r2SCAN meta-GGA gives the oxygen-yttrium pair (O_{F}–Y_{Ca}) in cubic CaF2 (charge state 0, C_3v symmetry) a bond length O-Y (at the defect) of 2.102 Å and a net spin moment of 0 μB.